Simulation summary

Ti2N [P4_2/mnm, #136], Cd in an interstitial position; r²SCAN; local magnetic moment on Cd 0 μ_B; relaxation volume 16.9 Å^3; shortest Cd-Ti interatomic distance 2.40 Å; shortest Cd-N interatomic distance 2.66 Å